Simulation summary

Formula, System, Functional, Remark, "Rice-Wang change in work of separation per solute atom, solute left in its as-cleaved position (negative if embrittling) [eV]"
Mn-doped Σ5 (001) twist grain boundary in bcc Mo, 1 solute atom per 0.99 nm², PBEsol, only its sign in r2SCAN was checked against measurements, 0.29
Ag at the symmetric [11̄00] tilt grain boundary with (112̄2) boundary plane in hcp Ru, 1 solute atom per 0.95 nm², RPBE, only its sign in r2SCAN was checked against measurements, -1.70